DFT results

BaCuSe<sub>2</sub> (space group P4/nmm, no. 129) | MACE-MPA-0 (machine-learned potential) | bulk modulus B<sub>0</sub>: 43 GPa
RuRh<sub>5</sub>Al<sub>6</sub> (space group Immm, no. 71) | HSE06 | density of states within about 0.4 eV of the Fermi energy: 0.115 states/eV per atom
YNbSi(100) slab (space group I4/mmm, no. 139), 5.9 Å film | r²SCAN | mean nearest-neighbour distance: 2.766 angstrom | geometric slab thickness excluding atomic radii: 4.051 angstrom | shortest nearest-neighbor distance: 2.650 angstrom
ZrFe4Si2 (space group P42/mnm) | LDA (remark: doubtful: it includes the strain energy of another functional's geometry) | ΔH<sub>f</sub>: -0.5 eV per atom
WV3Se8 (space group Cm), sheet, 1 layer | LDA | density of states within about 0.2 eV of the Fermi energy: 0.681 states/eV per atom | spin polarisation near the Fermi level: 3.05 % | largest local magnetic moment (spin contribution): 0.508 μB
IrInO<sub>4</sub> (space group P2/c, no. 13) | HSE06 (remark: doubtful) | theoretical energy gap: 0.3 eV
Tl<sub>2</sub>Hg<sub>3</sub>Se<sub>4</sub> (space group C2/c, no. 15), point defect Hg<sub>Tl</sub><sup>0</sup>, 36-atom cell, from the pure elements | r²SCAN | formation energy: 1.5 eV
VMnRuCo(110) slab (space group F-43m, no. 216), 4.1 Å film | r2SCAN+rVV10 (remark: doubtful) | work function φ: 4.5 eV
ScRuIn(110) slab (space group I4mm, no. 107), 4.7 Å film | r²SCAN | theoretical energy gap: 0.0 eV
CdBi<sub>2</sub>PbO<sub>6</sub> (space group R3, no. 146), point defect H<sub>O</sub> (site 1 of 2), 1 in 24 | WC | total spin moment m<sub>s</sub> of the cell: 1 μB | largest local magnetic moment (spin contribution): 0.191 μB
Ru<sub>2</sub>In<sub>3</sub>Pb (space group Fmmm, no. 69) | PBEsol | polycrystalline transverse sound velocity: 2.361 km s⁻¹ | θ<sub>D</sub>^el: 282.8 K
CaScCuSe3 (space group Cmcm), Pt substituting for Cu, 1 in 6 | r²SCAN | length of lattice vector a: 3.877 angstrom | unit-cell parameter b: 13.14 angstrom | cell parameter along the c axis: 10.18 angstrom | mean dopant–neighbour distance over the 4 closest atoms: 2.537 angstrom | volume change per atom: 0.220 %